transition-state theory on optB88-vdW//r²SCAN+rVV10 gives the reaction O-H* + Ru(EtCp)2 → O-Ru(EtCp)* + EtCpH (Ru(EtCp)2 = bis(ethylcyclopentadienyl)ruthenium) at a full inhibitor layer of butyl(dimethylamino)dimethylsilane (bound by SiMe2(nBu)(NMe2) + H* → SiC6H15* + C2H7N; 2.1 per nm²) on amorphous SiO2 with 4.1 OH/nm² (surface cell area 1.45 nm², p = 10 Pa) (remark: not checked against measurements; an unconfirmed saddle; one patch of a glass that a learned potential made; the slab has a lower form; with estimated vibrations) a Arrhenius activation energy of the reaction from the adsorbed state (250 °C) of 2.46 eV, a log10 of the rate constant of the reaction from the adsorbed state in s⁻¹ (250 °C) of -12.6, a log10 of the reverse rate constant in s⁻¹ (250 °C) of 8.2 and a log10 of the reaction probability per collision (250 °C) of -22.6.